orthorhombic BaBi2MgSr (Cmc21, orthorhombic) was studied in r2SCAN and r2SCAN+rVV10 (remark: signs depend on the cell's orientation), where its electrooptic constant r23 equals -2.08 pm/V, its electrooptic constant r33 equals 2.05 pm/V, its electrooptic constant r42 equals -1.34 pm/V, its electrooptic constant r13 equals -1.14 pm/V and its electrooptic constant r51 equals -0.06 pm/V.
Within r2SCAN + spin-orbit coupling, electrons as charge carriers in tetragonal BaO7Sr2Ti2 (I4/mmm, tetragonal) is found to have a 600 K Seebeck coefficient when doped to 1e+18 carriers per cubic centimeter of -616 μV K⁻¹, a 600 K Seebeck coefficient when doped to 1e+19 carriers per cubic centimeter of -418 μV K⁻¹, a 600 K Seebeck coefficient when doped to 1e+20 carriers per cubic centimeter of -223 μV K⁻¹ and a 600 K Seebeck coefficient when doped to 1e+21 carriers per cubic centimeter of -55 μV K⁻¹.